DFT results

We ran r2SCAN+rVV10 on La3SnS6 [Cmc21] and found that its net magnetization is 0.00 μB per atom.
We ran r2SCAN meta-GGA on Mn3Co4Al [I4/mmm] and found that its shear modulus G is 125 GPa and its modulus of elasticity in tension is 311 GPa.